Computed values

Compound	Space group	Case	Theory	High-energy cut-off of the phonon spectrum [meV]
SrMg2Pt	Cmcm	-	PBEsol + SOC	34
GaAl3N4	Cm	electrons	PBEsol on HSE06 bands	110
LuMg2 Laves phase	-	-	r2SCAN	43
chalcopyrite CuBS2	-	conduction electrons	PBEsol on HSE06 bands + SOC	86
tetragonal Ta5Si3	-	-	PBEsol + SOC	52
Zr2ZnN	Cmcm	-	r2SCAN	72
LaAuIn	P-62m	-	PBEsol + SOC	20
YGaI	P-3m1	-	PBEsol + SOC	32
PtIn2	Fm-3m	-	PBEsol + SOC	21
Zr6Ni16Si7	Fm-3m	-	r2SCAN	50
Ti4N5	I4/m	-	r2SCAN	89
CaCd2	P6_3/mmc	-	r2SCAN	21
ZrNiAl-type YPdAl	-	-	r2SCAN	35
Sr5Rh14B10	Fmmm	-	PBEsol	85
ZrCuGe	Pnma	-	r2SCAN	33
TaW3	Immm	-	r2SCAN	27